Simulation summary

| Compound | Method | Hf-H distance (new bond, first product) [angstrom] | Hf-H Mayer BO (bond formed, product 1) | Hirshfeld charge of Hf in the first product [e] | new Al–Cl bond length in the second product [angstrom] | Mayer bond index for the Al-Cl bond formed in the second product | Hirshfeld charge on Al in the second product [e] |
|---|---|---|---|---|---|---|---|
| the gas-phase ligand exchange HfH3Cl + AlH3 → HfH4 + AlH2Cl | ωB97X-D3(BJ) | 1.85 | 0.96 | 0.76 | 2.10 | 1.18 | 0.52 |